Simulation summary

crystal  system  method  remark  result
polar orthorhombic (Pca21) Hf0.5Zr0.5O2 with N on 9.38% of the anion sites and compensating vacancies on 4.69% of the O sites  stress-free, one quasi-random Hf16Zr16O55N6 cell  r²SCAN+rVV10  a more distorted form of the stress-free polar phase is lower  mean static permittivity (at fixed strain) 24.7; static permittivity along the long axis a (at fixed strain) 21.9; static permittivity along b (at fixed strain) 25.2; static permittivity along the polar axis c (at fixed strain) 27.0
gaseous Zr(OiPr)4  name: tetraisopropoxozirconium  r²SCAN-D4//ωB97X-D3(BJ)  not checked against measurements  vertical ionization energy 8.20 eV; adiabatic ionization energy 8.25 eV